First-principles data

m-ZrO2, Ge–Si complex (Ge_Zr–Si_Zr), charge -1, spin 1/2, about C1 symmetry, nucleus: O with 1 Ge at 1.87 Å and 2 Zr at 2.09 to 2.13 Å, 1.87 Å from the atom with the most spin | PBEsol on HSE06 geometries (remark: this charge is never the stable one) | Fermi contact hyperfine coupling a_iso of ¹⁷O: -15.5 MHz | ¹⁷O dipolar hyperfine coupling T (A∥ = a_iso + 2T): -9.34 MHz | electric quadrupole interaction constant eQV_zz/h of O-17: -2.73 MHz | integrated spin magnetization in the atom's Voronoi volume: 0.058 electrons
m-HfO2, Lu–vacancy complex (Lu_Hf–Vac_O), charge 0, spin 1/2, on the O site with 3 Hf at a mean 2.08 Å, about C1 symmetry, nucleus: O with 3 Hf at 2.10 to 2.26 Å and 1 Lu at 2.27 Å, 4.48 Å from the atom with the most spin | PBEsol on HSE06 geometries | Fermi contact hyperfine coupling a_iso of ¹⁷O: -9.29 MHz | ¹⁷O dipolar hyperfine coupling T (A∥ = a_iso + 2T): -3.53 MHz | electric quadrupole interaction constant eQV_zz/h of O-17: 1.36 MHz | integrated spin magnetization in the atom's Voronoi volume: 0.050 electrons
theta-Al2O3, Mg–vacancy complex (Mg_Al–Vac_O), charge 0, spin 1/2, on the O site with 3 Al at a mean 1.83 Å and the Al site with 6 O at a mean 1.93 Å, about C1 symmetry, nucleus: O with 3 Al at 1.77 to 1.85 Å, 3.42 Å from the atom with the most spin | PBEsol on HSE06 geometries (remark: this charge is never the stable one) | Fermi contact hyperfine coupling a_iso of ¹⁷O: -16.9 MHz | ¹⁷O dipolar hyperfine coupling T (A∥ = a_iso + 2T): -2.72 MHz | electric quadrupole interaction constant eQV_zz/h of O-17: 4.02 MHz | integrated spin magnetization in the atom's Voronoi volume: 0.027 electrons
anatase TiO2, N–N complex (N_O–N_O), charge -1, spin 1/2, about C1 symmetry, nucleus: O with 3 Ti at 1.92 to 2.00 Å, 2.75 Å from the atom with the most spin | DD-PBE0 on HSE06 geometries (remark: this charge is never the stable one) | Fermi contact hyperfine coupling a_iso of ¹⁷O: -8.53 MHz | ¹⁷O dipolar hyperfine coupling T (A∥ = a_iso + 2T): -6.13 MHz | electric quadrupole interaction constant eQV_zz/h of O-17: -0.92 MHz | integrated spin magnetization in the atom's Voronoi volume: 0.037 electrons
bixbyite Y2O3, Al–N complex (Al_Y–N_O), charge 0, spin 1/2, on the Y site with 6 O at a mean 2.28 Å, about C1 symmetry, nucleus: O with 1 Al at 1.85 Å and 3 Y at 2.33 to 2.41 Å, 2.9 Å from the atom with the most spin | DD-PBE0 on HSE06 geometries | Fermi contact hyperfine coupling a_iso of ¹⁷O: -5.59 MHz | ¹⁷O dipolar hyperfine coupling T (A∥ = a_iso + 2T): -3.24 MHz | electric quadrupole interaction constant eQV_zz/h of O-17: -1.62 MHz | integrated spin magnetization in the atom's Voronoi volume: 0.018 electrons
HfZrO4 (space group Pc), Al–La complex (Al_Hf–La_Zr), polar orthorhombic phase, Hf and Zr in alternate (001) planes, charge -1, spin 1/2, about C1 symmetry, nucleus: O with 2 Zr at 2.04 to 2.17 Å and 1 Hf at 2.13 Å, 4.57 Å from the atom with the most spin | DD-PBE0 on HSE06 geometries (remark: this charge is never the stable one) | Fermi contact hyperfine coupling a_iso of ¹⁷O: -5.96 MHz | ¹⁷O dipolar hyperfine coupling T (A∥ = a_iso + 2T): -5.74 MHz | electric quadrupole interaction constant eQV_zz/h of O-17: 1.33 MHz | integrated spin magnetization in the atom's Voronoi volume: 0.033 electrons
monoclinic Ga2O3, Cl–N complex (Cl_O–N_O), charge +1, spin 1/2, on the O site with 3 Ga at a mean 1.91 Å and the O site with 3 Ga at a mean 1.87 Å, about C1 symmetry, nucleus: O with 3 Ga at 1.80 to 1.95 Å, 2.97 Å from the atom with the most spin | DD-PBE0 on HSE06 geometries | Fermi contact hyperfine coupling a_iso of ¹⁷O: -4.54 MHz | ¹⁷O dipolar hyperfine coupling T (A∥ = a_iso + 2T): -3.42 MHz | electric quadrupole interaction constant eQV_zz/h of O-17: 6.37 MHz | integrated spin magnetization in the atom's Voronoi volume: 0.019 electrons
α-quartz SiO2 (space group P3_221), Cd-on-Si substitution (Cd_Si), charge +2, spin 2, about C2 symmetry, nucleus: O with 2 Si at 1.59 to 1.64 Å, 2.48 Å from the atom with the most spin, mean of 2 alike | PBEsol on HSE06 geometries (remark: a lower, rearranged state exists; the ground state is unsure) | Fermi contact hyperfine coupling a_iso of ¹⁷O: -0.20 MHz | ¹⁷O dipolar hyperfine coupling T (A∥ = a_iso + 2T): -3.86 MHz | electric quadrupole interaction constant eQV_zz/h of O-17: -4.53 MHz | integrated spin magnetization in the atom's Voronoi volume: 0.093 electrons
wurtzite ZnO (space group P63mc), Cu on Zn's site next to N on O's site, charge -1, spin 1/2, about C3v symmetry, nucleus: O with 4 Zn at 1.95 to 2.01 Å, 3.8 Å from the atom with the most spin, mean of 6 alike | hybrid DFT (HSE06) | Fermi contact hyperfine coupling a_iso of ¹⁷O: 1.00 MHz | ¹⁷O dipolar hyperfine coupling T (A∥ = a_iso + 2T): -0.15 MHz | electric quadrupole interaction constant eQV_zz/h of O-17: 0.50 MHz | η: 0.41 | integrated spin magnetization in the atom's Voronoi volume: -0.001 electrons
MgO (space group Fm-3m), Ag-on-Mg substitution (Ag_Mg), charge +1, spin 1, about Oh symmetry, nucleus: O with 5 Mg at 2.11 to 2.13 Å and 1 Ag at 2.15 Å, 2.15 Å from the atom with the most spin, mean of 6 alike | PBEsol on HSE06 geometries | Fermi contact hyperfine coupling a_iso of ¹⁷O: -21.6 MHz | ¹⁷O dipolar hyperfine coupling T (A∥ = a_iso + 2T): -15.3 MHz | electric quadrupole interaction constant eQV_zz/h of O-17: -4.46 MHz | integrated spin magnetization in the atom's Voronoi volume: 0.186 electrons
hafnon (HfSiO4), Sc-on-Hf substitution (Sc_Hf), charge +1, spin 1, about C1 symmetry, nucleus: O with 1 Si at 1.60 Å, 1 Hf at 2.19 Å and 1 Sc at 2.29 Å, 2.73 Å from the atom with the most spin | DD-PBE0 on HSE06 geometries (remark: a lower, rearranged state exists) | Fermi contact hyperfine coupling a_iso of ¹⁷O: -5.50 MHz | ¹⁷O dipolar hyperfine coupling T (A∥ = a_iso + 2T): -4.13 MHz | integrated spin magnetization in the atom's Voronoi volume: 0.080 electrons
rutile GeO2 (space group P42/mnm), Cu on Ge's site, charge 0, spin 3/2, about Cs symmetry, nucleus: O with 2 Ge at 1.84 to 1.86 Å and 1 Cu at 1.93 Å, 1.93 Å from the atom with the most spin | r²SCAN on HSE06 geometries (remark: in a test radical the isotropic part was over 25% off the all-electron value) | Fermi contact hyperfine coupling a_iso of ¹⁷O: -24.5 MHz | ¹⁷O dipolar hyperfine coupling T (A∥ = a_iso + 2T): -8.08 MHz